Task: estimate the GGA-PBEsol result for δ-tungsten mononitride (+2% (0001) biaxial strain).
Answer: mean Fermi velocity ⟨vF⟩ 7.121 10⁵ m/s, total energy per atom referenced to zero strain 15.78 meV per atom and mean in-plane stress (negative in compression) 12.40 GPa

Q: What does WC give for D03-ordered triiron aluminide?
A: The mean Fermi velocity ⟨vF⟩ is 2.344 10⁵ m/s and the largest local spin magnetic moment μ_spin is 2.309 μB.
In the lab, it shows an ordered moment of 2.14 μB (D03, for Fe, the other Fe site, not Fe1).

Q: What does GGA-PBEsol give for YGe [Cmcm] (on the lattice of ScGe) (remark: doubtful)?
A: The mean Fermi velocity ⟨vF⟩ is 4.681 10⁵ m/s.

Task: estimate the LDA result for L12 GaPt3.
Answer: mean Fermi velocity ⟨vF⟩ 3.617 10⁵ m/s, G_VRH 98.13 GPa, modulus of elasticity (Hill average) 262.1 GPa, stiffness matrix element C11 366.9 GPa, stiffness matrix element C12 215.3 GPa and stiffness matrix element C44 116.6 GPa

Q: What does revTPSS give for tetragonal ordered TiGe0.5Si0.5 [P4/mmm] (pressurized to 8 GPa) (remark: doubtful)?
A: The mean Fermi velocity ⟨vF⟩ is 4.000 10⁵ m/s.

Task: estimate the GGA-PBE result for B2 cobalt monoaluminide.
Answer: mean Fermi velocity ⟨vF⟩ 3.081 10⁵ m/s, G_VRH 109.7 GPa, modulus of elasticity (Hill average) 273.5 GPa, stiffness matrix element C11 280.4 GPa, stiffness matrix element C12 129.6 GPa and stiffness matrix element C44 141.0 GPa
In the lab, it shows a Young's modulus of 294 GPa (B2).

Q: What does GGA-PBE give for HfTaN2 [P-6m2] (remark: doubtful)?
A: The mean Fermi velocity ⟨vF⟩ is 4.808 10⁵ m/s.

Task: estimate the AM05 result for Cu3Au-type Pt3Zn (remark: doubtful).
Answer: mean Fermi velocity ⟨vF⟩ 4.075 10⁵ m/s